Computed values

TASK gives Sn_In near the a-Al2O3/a-In3GaZn2O8 interface (0.0 Å into the amorphous Al2O3 from interface 1, at a site bonded to 5 O) (remark: one site in one model; shallow levels aren't counted) a lowest-formation-energy charge state across the whole amorphous In3GaZn2O8 band gap of 1 e.